formula; space group; system; functional; remark; result
amorphous phase of InGaZnO₄ (270 K/ps quench); -; "O atom (bonded to 2 In and 1 Zn; 3.81 Å from the defect) at interstitial H (charge +1; as a hydroxyl; nearest metals In at 2.4 Å, In at 2.6 Å, Zn at 2.8 Å, Zn at 2.8 Å and Ga at 2.8 Å)"; r²SCAN; "such values missed their lab check; a learned potential made the glass"; "C_Q (e²qQ/h) of ¹⁷O 5.62 MHz; asymmetry ηQ of the quadrupole coupling tensor 0.64"
Ta; Im3̄m, no. 229; vacancy-trapped carbon, C next to 6 Ta; r²SCAN; -; "C vibrational energy ħω (lowest of three modes, frozen host lattice) 70 meV; intermediate ħω of the three localized C modes in a rigid host lattice 71 meV; energy of the highest of the three local vibrational modes of C in a frozen host lattice 94 meV"
the gas-phase dissociative electron attachment e⁻ + TeH(SiH3) → TeH⁻ + SiH3; -; -; ωB97M-V//ωB97X-D3(BJ); not checked against measurements; thermodynamic threshold energy at 0 K 0.66 eV
the gas-phase reaction In(OtBu)3 + H2O → In(OH)(OtBu)2 + tBuOH; -; -; PBE0-D3(BJ); "not checked against measurements; the saddle lies below the separated products; the reactants first form a complex; the barrier from the reactants' complex may be much higher"; "single-step enthalpy barrier at 298 K from separated reactants -55.3 kJ mol⁻¹; single-step activation entropy from isolated reactants at T = 298 K, p = 1 bar -148 J/(mol K)"
the a fault with a vector of about [0.34 -0.32 0.29], which began as the antiphase boundary on (1 2 1) with displacement vector 1/2[1 -1 1] in CsCl-type IrAl; -; -; r²SCAN; it slid to another displacement vector as it relaxed; "Vxs/A 0.29 Å; shortest Al–Al interatomic distance 2.69 Å; min. Al-Ir interatomic distance, d_min 2.51 Å; shortest Ir–Ir interatomic distance 2.82 Å"
wurtzite ZnO; -; substitutional Sb on the Zn site; HSE06; a further charge may be stable; "most positive stable charge 3 e; lowest stable charge state 0.00 e"
gaseous Sn(CF3)4; -; -; PBE0-D3(BJ); -; "permanent dipole moment 0.00 D; highest occupied molecular orbital eigenvalue, ε_HOMO -9.64 eV; calculated H-L gap 8.20 eV; ZPE 142.8 kJ mol⁻¹; S° at T = 298 K 591 J/(mol K); harmonic wavenumber of the strongest infrared band 1169 cm-1"
Mg1 O1; Fm3̄m, no. 225; substitutional C on the O site, charge 0, spin 1, about D3d symmetry, nucleus: O with 6 Mg at 2.10 to 2.14 Å, 2.97 Å from the atom with the most spin, mean of 6 alike; HSE06; -; local p-channel spin population (PAW-sphere projection) 0.031 electrons
an isolated pair of neutral Ar and Ca atoms; -; lowest electronic state found, spin-unrestricted; scalar-relativistic r2SCAN; -; "⟨S²⟩(R = 0.5 Å) 1.59; ⟨S²⟩(R = 0.6 Å) 6.01; ⟨S²⟩(R = 0.7 Å) 0.78; ⟨S²⟩(R = 0.8 Å) 6.00; ⟨S²⟩(R = 0.9 Å) 6.00; ⟨S²⟩(R = 1 Å) 2.40"
interstitially dissolved P in the subsurface region of NiSi(111) terminated by Ni and Si; -; axes b < a < c, 1.3 P atoms/nm², most stable site up to 2.15 Å deep; r2SCAN+rVV10 on rescaled rev-vdW-DF2 geometries; "the same calculation in rev-vdW-DF2 missed its lab check on pure metals; metastable, as a structure with a displaced host atom lies over 1 eV lower"; "ΔE_abs for PH₃(g) → P(abs) + 3/2 H₂(g) (negative if exothermic) 2.30 eV; energy difference ΔE with respect to P at the surface adsorption site 3.60 eV"
α-cristobalite SiO₂(101) slab bearing 4.9 NH₂ per square nanometer of surface; -; cell's unreacted N-H bonds (2, held in place) around the step N-H* + HfCl4 → N-HfCl3* + HCl, 1.6 nm² cell; PBEsol Born charges; "not checked against measurements; one of several forms of this termination; rough, from few k-points"; total integrated IR intensity of their stretching bands before the step (out-of-plane polarization) 10 km/mol
CH₃CHCH₂ adsorbed at the Ni-terminated (100) face of δ-Ni₂Si, with axes b < a < c; -; -; detailed balance with unit sticking on RPBE//rev-vdW-DF2; the same calculation in rev-vdW-DF2 missed its lab check on binding energies; "log10 of the rate constant for desorption in s⁻¹ at 200 °C 11.1; log10 of the rate constant for desorption in s⁻¹ at 300 °C 12.1; log10 of the rate constant for desorption in s⁻¹ at 400 °C 12.7"
Mo(CO)₆ precursor or reactant on an unpassivated α-MoO₃(010) surface; -; coverage 0.77 per nm², intact; ωB97M-V//r2SCAN+rVV10; not checked against measurements; binding energy to the surface (negative if bound) -0.48 eV
clean tungsten (110) surface; -; "reaction [C4H10N]* + MoCl5 → Cl* + [C4H10N]MoCl4 at a full inhibitor layer of butylamine (bound by BuNH2 → C4H10N* + ½ H2; 6.1 per nm²), 1.48 nm² cell, gas at 10 Pa"; transition-state theory on optB88-vdW//r2SCAN+rVV10; "not checked against measurements; each molecule is taken to wait as the bound ion; from a constrained structure, not a true saddle; other bonds change too; the adsorbed precursor is ionized, so this holds only at about one per cell; the top may be a constrained point on the way into the layer; with estimated vibrations"; "log10 of the net rate per site in s⁻¹ at 250 °C, for this reaction in the absence of competing ones -7.4; log10 of the net rate per site in s⁻¹ at 400 °C, for this reaction in the absence of competing ones -5.4; log10 of the net rate per site in s⁻¹ at 550 °C, for this reaction in the absence of competing ones -4.5"
unsupported (110) nanosheet comprising 8 cationic layers of c-ZrO₂ (Fm-3m); -; bare; r2SCAN+rVV10; "not checked against measurements; the film left that phase as it relaxed, and what it became depends on the search"; "average bond length d_avg of surface O coordinated to 3 metal atoms 2.15 Å; average Bader charge on surface O atoms bonded to 3 cations -1.32 e"
the gas-phase reaction SiH2I2 + H2O → SiH2I(OH) + HI; -; -; CCSD(T)//PBE0-D3(BJ); "not checked against measurements; the barrier from the reactants' complex may be much higher"; single-step enthalpy barrier at 298 K from separated reactants 49.9 kJ mol⁻¹